Calculated properties

crystal, symmetry, theory, result
C6H4O2NBr, P-1, r2SCAN+rVV10, average electron effective mass 3.60 m₀
tetragonal PbCuF4, No. 140, r2SCAN shifted to the HSE06 gap, index of refraction at 589 nm for light polarized perpendicular to the c-axis 1.69; index of refraction along c at a wavelength of 589 nm 1.72
Ca2NiZn2, Ibam, r2SCAN, lightness (L*) 78; a* (CIELAB colour) 2; CIELAB b* 1; chroma in the CIE L*a*b* colour space 2
rhombohedral La2YAg2Al7, No. 166, r2SCAN, electric field gradient Vzz at Ag -3.64 ×10²¹ V/m²; Ag quadrupolar asymmetry parameter ηQ 0.00
monoclinic Ba6Sb2NSe, No. 14, HSE06, calculated band gap 0.00 eV
tetragonal C8H24Cl4N2Pd, No. 136, r2SCAN+rVV10, dNN(H–C) 1.09 angstrom; dNN(N–C) 1.49 angstrom; dNN(Pd–Cl) 2.31 angstrom
monoclinic Th(SO4)2·9H2O, No. 11, r2SCAN+rVV10, average atomic basin volume of thorium from Bader analysis 16.5 Å3; average atomic basin volume of hydrogen from Bader analysis 1.6 Å3; average atomic basin volume of sulfur from Bader analysis 3.5 Å3; average atomic basin volume of oxygen from Bader analysis 16.4 Å3
Rb2BrF, P4/nmm, r2SCAN+rVV10, electron effective mass in the ab plane 0.42 m₀; effective mass of electrons along the crystallographic c axis 0.57 m₀